Calculated properties

Calculations on Au₂SiS₂Se in No. 44 with PBEsol yield a calculated band-gap energy of 0.0 eV.
With r2SCAN, we obtain for NiCs₂TeO₆ in No. 164 (pressurized to 4 GPa) a volume of 17 Å^3/atom.